DFT results

formula  space group  system  functional  DOS within ~0.4 eV of E_F [states/eV per atom]
Re1 S6 Se2 Ta3  Imm2, #44  +3% equibiaxial strain in (010), other strain components zero  optB88-vdW  0.410